When Li4La3Ge4 (Immm, #71) (crystal structure from r²SCAN, cell edges a, b, c in order of increasing length) is calculated with PBEsol, the average carrier speed at the Fermi level is 4.16 ×10⁵ m/s.
When Sc5Re2C7 (Cmmm, #65) (relaxed using the r2SCAN functional, c the shortest axis and b the longest) is calculated with HSE06, the average carrier speed at the Fermi level is 6.10 ×10⁵ m/s.
When beta-Mn-type Mo3Re2C (r2SCAN-relaxed structure) is calculated with HSE06, the average carrier speed at the Fermi level is 2.42 ×10⁵ m/s.
When Nb5Ga4 (P63/mcm) (r2SCAN structure) is calculated with LAK, the average carrier speed at the Fermi level is 3.82 ×10⁵ m/s.
When CaPdCd2 (Pnma, #62) (relaxed using the r2SCAN functional, c the shortest axis and b the longest) is calculated with HSE06, the average carrier speed at the Fermi level is 6.84 ×10⁵ m/s.
We ran r2SCAN with spin–orbit coupling on tetragonal BaNi2As2 (I4/mmm) (r2SCAN structure) and found that its average carrier speed at the Fermi level is 4.92 ×10⁵ m/s.
We ran r2SCAN on Al8Mo3 (C2/m) (r2SCAN structure, axes b < a < c) (remark: its Fermi surface is small, so slight doping could change this greatly; it has a gap, or nearly one, in some functional, so may be no metal) and found that its average carrier speed at the Fermi level is 2.47 ×10⁵ m/s.
When Ni13In9 (C2/m) (r2SCAN structure, axes b < c < a) is calculated with r2SCAN with spin–orbit coupling, the average carrier speed at the Fermi level is 3.33 ×10⁵ m/s.